Calculated properties

orthorhombic ScNiIr5SnB (Imm2, no. 44) / r2SCAN / ρ_calc: 15.60 g/cc / cohesive energy per atom: 6.43 eV atom⁻¹ / density of states at the Fermi level: 0.396 per eV per atom
Zn3Te2Se (Cc) / r2SCAN+rVV10 / ρ_calc: 5.62 g/cc / decomposition energy (negative if stable): 13 meV/atom / cohesive energy per atom: 2.75 eV atom⁻¹
triclinic AlCrGeSe5 (P-1, no. 2) / r2SCAN+rVV10 / ρ_calc: 4.45 g/cc / decomposition energy (negative if stable): 12 meV/atom / cohesive energy per atom: 3.82 eV atom⁻¹
Au5SbS4 (P-1) / r2SCAN+rVV10 / ρ_calc: 8.78 g/cc / cohesive energy per atom: 3.48 eV atom⁻¹
trigonal scandium magnesium silicide Sc4MgSi2 (P31m, no. 157) / r2SCAN / ρ_calc: 2.89 g/cc / decomposition energy (negative if stable): 105 meV/atom / cohesive energy per atom: 4.40 eV atom⁻¹ / density of states at the Fermi level: 0.68 per eV per atom
monoclinic Pt2TeSe4 (P21/m, no. 11) / r2SCAN+rVV10 / ρ_calc: 8.64 g/cc / decomposition energy (negative if stable): 15 meV/atom / cohesive energy per atom: 4.02 eV atom⁻¹ / density of states at the Fermi level: 0.07 per eV per atom
hexagonal magnesium scandium nitride Mg3ScN3 (P63/mcm, no. 193) / r2SCAN / ρ_calc: 2.89 g/cc / decomposition energy (negative if stable): 296 meV/atom / cohesive energy per atom: 4.35 eV atom⁻¹
hexagonal ruthenium boride RuB3 (P-6m2, no. 187) / r2SCAN / ρ_calc: 6.74 g/cc / decomposition energy (negative if stable): 72 meV/atom / cohesive energy per atom: 6.38 eV atom⁻¹ / density of states at the Fermi level: 0.56 per eV per atom
tetragonal Mn-Co-Pt compound Mn2CoPt (P4/mmm, no. 123) / r2SCAN / ρ_calc: 11.21 g/cc / decomposition energy (negative if stable): 70 meV/atom / cohesive energy per atom: 4.62 eV atom⁻¹ / density of states at the Fermi level: 0.47 per eV per atom
Li3TiN2 (Ia-3) / r2SCAN / ρ_calc: 2.85 g/cc / decomposition energy (negative if stable): 114 meV/atom / cohesive energy per atom: 4.12 eV atom⁻¹ / density of states at the Fermi level: 0.36 per eV per atom
Sr3LaScAs4 (Pnma) / r2SCAN / ρ_calc: 4.45 g/cc / cohesive energy per atom: 4.22 eV atom⁻¹
tetragonal strontium gold sulfide SrAu2S2 (I41/amd, no. 141) / r2SCAN / ρ_calc: 7.42 g/cc / decomposition energy (negative if stable): 2 meV/atom / cohesive energy per atom: 3.96 eV atom⁻¹
tetragonal copper phosphide CuP (I4/mmm, no. 139), spin polarisation off / r2SCAN+rVV10 / ρ_calc: 4.66 g/cc / cohesive energy per atom: 3.87 eV atom⁻¹ / density of states at the Fermi level: 0.383 per eV per atom
K3DyF6 (P-31m) / r2SCAN / ρ_calc: 2.63 g/cc / decomposition energy (negative if stable): 103 meV/atom
rhombohedral calcium lanthanum antimonide Ca3LaSb3 (R3c, no. 161) / r2SCAN+rVV10 / ρ_calc: 4.78 g/cc / decomposition energy (negative if stable): -16 meV/atom / cohesive energy per atom: 4.06 eV atom⁻¹
cubic Zr-Mo-Al compound Zr2MoAl (Fm-3m, no. 225) / r2SCAN / ρ_calc: 6.62 g/cc / decomposition energy (negative if stable): 87 meV/atom / cohesive energy per atom: 5.41 eV atom⁻¹ / density of states at the Fermi level: 0.60 per eV per atom
cubic CsBaLaIrO6 (F-43m, no. 216) / r2SCAN / ρ_calc: 7.19 g/cc / decomposition energy (negative if stable): 9 meV/atom / cohesive energy per atom: 5.26 eV atom⁻¹
monoclinic scandium gallium arsenide ScGa5As (P21/c, no. 14) / r2SCAN / ρ_calc: 5.56 g/cc / decomposition energy (negative if stable): 64 meV/atom / cohesive energy per atom: 3.40 eV atom⁻¹ / density of states at the Fermi level: 0.24 per eV per atom
hexagonal nickel silicide NiSi (P6/mmm, no. 191) / r2SCAN / ρ_calc: 5.71 g/cc / decomposition energy (negative if stable): 146 meV/atom / cohesive energy per atom: 4.99 eV atom⁻¹ / density of states at the Fermi level: 0.42 per eV per atom; vs measured: NiSi (Pnma): density 5.92 g/cm³
tetragonal CmPS3 (I-42m, no. 121) / r2SCAN+rVV10 / ρ_calc: 5.39 g/cc / decomposition energy (negative if stable): 173 meV/atom / cohesive energy per atom: 4.53 eV atom⁻¹
Sc4Se5 (C2/c) / r2SCAN+rVV10 / ρ_calc: 4.85 g/cc / decomposition energy (negative if stable): -3 meV/atom / cohesive energy per atom: 5.35 eV atom⁻¹ / density of states at the Fermi level: 0.40 per eV per atom
monoclinic yttrium ruthenium oxide Y2RuO7 (C2/m, no. 12) / r2SCAN+rVV10 / ρ_calc: 4.74 g/cc / decomposition energy (negative if stable): 159 meV/atom / cohesive energy per atom: 5.79 eV atom⁻¹
orthorhombic Sr-Ga-Sn compound SrGa2Sn3 (Pnma, no. 62) / r2SCAN / ρ_calc: 5.76 g/cc / decomposition energy (negative if stable): 4 meV/atom / cohesive energy per atom: 3.22 eV atom⁻¹ / density of states at the Fermi level: 0.01 per eV per atom
monoclinic hafnium tungsten oxide Hf2WO7 (P21, no. 4) / r2SCAN+rVV10 / ρ_calc: 9.20 g/cc / decomposition energy (negative if stable): 41 meV/atom / cohesive energy per atom: 7.38 eV atom⁻¹
AlTi3N5 (Cmcm) / r2SCAN / ρ_calc: 4.70 g/cc / decomposition energy (negative if stable): 135 meV/atom / cohesive energy per atom: 6.18 eV atom⁻¹ / density of states at the Fermi level: 0.03 per eV per atom
tetragonal KNaNdTaO5 (P4/nmm, no. 129) / r2SCANh / ρ_calc: 5.74 g/cc / decomposition energy (negative if stable): -21 meV/atom
tetragonal yttrium chromium oxide Y2Cr2O7 (I41/a, no. 88) / r2SCAN+U / ρ_calc: 5.32 g/cc / decomposition energy (negative if stable): 38 meV/atom
hexagonal zirconium chromium silicide ZrCrSi (P-62m, no. 189) / r2SCAN / ρ_calc: 5.87 g/cc / decomposition energy (negative if stable): 47 meV/atom / cohesive energy per atom: 5.23 eV atom⁻¹ / density of states at the Fermi level: 0.37 per eV per atom
tetragonal NiGeRuO5 (I4/mmm, no. 139) / r2SCAN+U / ρ_calc: 5.52 g/cc / decomposition energy (negative if stable): 280 meV/atom
ScZn2Ge3 (Pmm2) / r2SCAN / ρ_calc: 6.13 g/cc / decomposition energy (negative if stable): 64 meV/atom / cohesive energy per atom: 3.35 eV atom⁻¹ / density of states at the Fermi level: 0.31 per eV per atom
trigonal hafnium silver boride Hf2Ag3B3 (P-3m1, no. 164) / r2SCAN / ρ_calc: 10.76 g/cc / decomposition energy (negative if stable): 47 meV/atom / cohesive energy per atom: 5.56 eV atom⁻¹ / density of states at the Fermi level: 0.21 per eV per atom
monoclinic PdH2S4O14 (P21/c, no. 14) / r2SCAN+rVV10 / ρ_calc: 3.03 g/cc / decomposition energy (negative if stable): -8 meV/atom / cohesive energy per atom: 4.10 eV atom⁻¹